crystal	space group	system	functional	result
Bi2S3 (bismuth sulfide)	-	freestanding sheet	HSE06@PBE	electron affinity 5.1 eV
In6AsPSb4	P3m1	1 + 1 superlattice	PET-OMAD-S (machine-learned potential)	bulk modulus K 46 GPa